First-principles data

compound & case & method & remark & result \\
\hline
InAs(110) (clean surface) & surface In atom (bonded to 3 As, and to N of the adsorbate; 0.2 Å below the adsorbate-free surface's top heavy atom) beside the adsorbed product of the step Hf(NMe2)4 → Hf(NMe2)3* + NMe2*, adsorption density 0.64 nm⁻² & PBEsol ΔSCF on r2SCAN+rVV10 geometries & its lab check passed, but had no case like this; the product may have lower forms & ΔBE(In 3d5/2) vs. the substrate peak -0.33 eV \\
gas-phase formation of TaH₄Br and SiH₃Br from TaH₃Br₂ and SiH₄ via ligand exchange & - & transition-state theory with Eckart tunneling on PBE0-D3(BJ)//ωB97X-D3(BJ) & not checked against measurements & log10 of the high-pressure-limit rate constant (cm³ molecule⁻¹ s⁻¹) at 100 °C -25.8; log10 of the high-pressure-limit rate constant (cm³ molecule⁻¹ s⁻¹) at 200 °C -22.1; log10 of the high-pressure-limit rate constant (cm³ molecule⁻¹ s⁻¹) at 300 °C -19.9; log10 of the high-pressure-limit rate constant (cm³ molecule⁻¹ s⁻¹) at 400 °C -18.8 \\